crystal, space group, functional, electronic density of states near the Fermi level (within about 0.4 eV) [states/eV per atom]
orthorhombic CdZn2Pd6V3, Cmmm, LDA, 0.714